DFT results

Ru4 Y3 Zn7 (No. 71) was studied in r2SCAN, where its spin polarization P of the electric current (P < 0 for minority spin) equals 0.0 %, its smallest principal value of the plasma frequency tensor equals 2.45 eV, its ħω_p (largest principal component) equals 3.32 eV, its ρλ product equals 22.1 10⁻¹⁶ Ω m², its best-axis resistivity scaling figure of merit ρ0 × λ equals 16.8 10⁻¹⁶ Ω m² and its ρ × λ (worst-case axis) equals 32.4 10⁻¹⁶ Ω m².
Al11 Hf4 Si1 (No. 47) was studied in r2SCAN+rVV10, where its spin polarization P of the electric current (P < 0 for minority spin) equals 0.0 %, its √⟨v_F²⟩ equals 6.29 10⁵ m/s, its smallest principal value of the plasma frequency tensor equals 3.46 eV, its ρλ product equals 17.4 10⁻¹⁶ Ω m², its best-axis resistivity scaling figure of merit ρ0 × λ equals 14.5 10⁻¹⁶ Ω m² and its ρ × λ (worst-case axis) equals 27.6 10⁻¹⁶ Ω m².
Within r2SCAN, ZrSb (P213) is found to have a spin polarization P of the electric current (P < 0 for minority spin) of 0.0 %, a smallest principal value of the plasma frequency tensor of 3.82 eV, a ħω_p (largest principal component) of 3.82 eV, a ρλ product of 19.0 10⁻¹⁶ Ω m², a best-axis resistivity scaling figure of merit ρ0 × λ of 19.0 10⁻¹⁶ Ω m² and a ρ × λ (worst-case axis) of 19.0 10⁻¹⁶ Ω m².
Within r2SCAN+rVV10, Au7 Co1 Cu2 O2 Pt1 (No. 160) is found to have a spin polarization P of the electric current (P < 0 for minority spin) of 0.0 %, a √⟨v_F²⟩ of 8.72 10⁵ m/s, a smallest principal value of the plasma frequency tensor of 1.16 eV, a ρλ product of 13.3 10⁻¹⁶ Ω m², a best-axis resistivity scaling figure of merit ρ0 × λ of 9.1 10⁻¹⁶ Ω m² and a ρ × λ (worst-case axis) of 195.4 10⁻¹⁶ Ω m².
Within r2SCAN+rVV10, MoTe (P63/m) is found to have a spin polarization P of the electric current (P < 0 for minority spin) of 0.0 %, a √⟨v_F²⟩ of 1.29 10⁵ m/s, a smallest principal value of the plasma frequency tensor of 0.79 eV, a ρλ product of 102.9 10⁻¹⁶ Ω m², a best-axis resistivity scaling figure of merit ρ0 × λ of 96.4 10⁻¹⁶ Ω m² and a ρ × λ (worst-case axis) of 106.5 10⁻¹⁶ Ω m².
Ag1 Al1 Na1 (No. 63) was studied in r2SCAN, where its spin polarization P of the electric current (P < 0 for minority spin) equals 0.0 %.
Within r2SCAN+rVV10, Ni2 Se1 Ta1 Te1 (No. 62) is found to have a spin polarization P of the electric current (P < 0 for minority spin) of 0.0 %, a √⟨v_F²⟩ of 3.22 10⁵ m/s, a smallest principal value of the plasma frequency tensor of 0.57 eV, a ρλ product of 21.7 10⁻¹⁶ Ω m², a best-axis resistivity scaling figure of merit ρ0 × λ of 14.3 10⁻¹⁶ Ω m² and a ρ × λ (worst-case axis) of 376.1 10⁻¹⁶ Ω m².
S2 Ta1 (No. 12) was studied in r2SCAN, where its spin polarization P of the electric current (P < 0 for minority spin) equals 0.0 %, its smallest principal value of the plasma frequency tensor equals 1.29 eV, its ħω_p (largest principal component) equals 3.81 eV, its ρλ product equals 30.6 10⁻¹⁶ Ω m², its best-axis resistivity scaling figure of merit ρ0 × λ equals 15.4 10⁻¹⁶ Ω m² and its ρ × λ (worst-case axis) equals 85.2 10⁻¹⁶ Ω m².
Within r2SCAN+rVV10, Ir7 Ni1 (No. 187) is found to have a spin polarization P of the electric current (P < 0 for minority spin) of 9 %, a √⟨v_F²⟩ of 5.32 10⁵ m/s, a smallest principal value of the plasma frequency tensor of 5.34 eV, a ρλ product of 5.3 10⁻¹⁶ Ω m², a best-axis resistivity scaling figure of merit ρ0 × λ of 4.4 10⁻¹⁶ Ω m² and a ρ × λ (worst-case axis) of 8.7 10⁻¹⁶ Ω m².
B12 Zr1 (No. 225) was studied in r2SCAN, where its spin polarization P of the electric current (P < 0 for minority spin) equals 0.0 %, its smallest principal value of the plasma frequency tensor equals 6.67 eV, its ħω_p (largest principal component) equals 6.67 eV, its ρλ product equals 13.1 10⁻¹⁶ Ω m², its best-axis resistivity scaling figure of merit ρ0 × λ equals 13.1 10⁻¹⁶ Ω m² and its ρ × λ (worst-case axis) equals 13.1 10⁻¹⁶ Ω m².
Zr2SnN (P63/mmc) was studied in r2SCAN+rVV10, where its spin polarization P of the electric current (P < 0 for minority spin) equals 0.0 %, its √⟨v_F²⟩ equals 6.74 10⁵ m/s, its smallest principal value of the plasma frequency tensor equals 3.13 eV, its ρλ product equals 12.5 10⁻¹⁶ Ω m², its best-axis resistivity scaling figure of merit ρ0 × λ equals 9.5 10⁻¹⁶ Ω m² and its ρ × λ (worst-case axis) equals 33.1 10⁻¹⁶ Ω m².
Cs3 Tl5 (No. 15) was studied in r2SCAN, where its spin polarization P of the electric current (P < 0 for minority spin) equals 0.0 % and its ratio of the highest to the intermediate plasma energy ħω_p equals 3.0.